OH-terminated m-ZrO2(001) (7.5 bridging OH nm⁻²), surface Zr atom (bonded to 6 O, and to Cl of the adsorbate; 1.1 Å below the adsorbate-free surface's top heavy atom) beside reacted SiMe3Cl (split into C3H9Si (on O) and Cl (on Zr)), adsorbate coverage of 0.93 per nm² / r2SCAN+rVV10 (remark: other products may be lower) / min. Zr-O bond distance: 2.01 Å / distance from Zr to its farthest bonded O neighbor: 2.29 Å / bond length between surface Zr and adsorbate Cl: 2.58 Å